Simulation summary

r²SCAN+rVV10 gives CsVTeO₅ (P2₁/c) a magnetization M of 0.00 Bohr magnetons per atom. r2SCAN gives K₇Na₈MoC₁₆ (Pm) a magnetization M of 0.16 Bohr magnetons per atom. r2SCAN gives V₁₅OsB₁₆ (Pmm2) a magnetization M of 0.00 Bohr magnetons per atom. r²SCAN+U+rVV10 gives TiP₂O₇ (R3) a magnetization M of 0.00 Bohr magnetons per atom. r2SCAN gives LaPt (P6₃/mmc) a magnetization M of 0.00 Bohr magnetons per atom. r2SCAN predicts that Ir₅Al₄Si₂ (P-3m1) has a magnetization M of 0.00 Bohr magnetons per atom. r2SCAN gives Sc₅O₂N₃ (R-3m) a magnetization M of 0.00 Bohr magnetons per atom. r²SCANh predicts that Cs₃GdSc₂O₆ (P6₃/mcm) (remark: the magnetic order is undecided) has a magnetization M of 0.58 Bohr magnetons per atom.